First-principles data

ωB97X-D3(BJ) run on transition state of the gas-phase reaction Si(CH3)3(N(CH3)2) + cyclo[OSiH2OSiH2OSiH2] → Si(CH3)3(OSiH2OSiH2OSiH2N(CH3)2), singlet path; second reactant: a molecular model of a siloxane ring of three Si; surface modeled: silica finished: bond-breaking Si···N distance = 2.01 Å, bond order (Mayer) of the Si–N bond undergoing cleavage = 0.64, bond-breaking Si···O distance = 1.99 Å, bond order (Mayer) of the Si–O bond undergoing cleavage = 0.51, length of the developing silicon–oxygen bond = 1.91 Å, forming-bond Si-O Mayer BO = 0.58
B3LYP-D4/C-PCM run on third intermediate in the aqueous cleavage of the Si-N bond of Si(OH)2-NH in the ring Si(OH)2NH(SiH2NH)3 (a cluster model of silicon nitride) by F⁻, 3 further explicit waters, etchant at 1 mol/L, associative path; at this point: adduct finished: internuclear distance of the scissile Si–N bond to the leaving group = 2.023 Å, interatomic distance between Si and F in the new bond = 1.737 Å, entering group–reaction centre–leaving group bond angle = 176 deg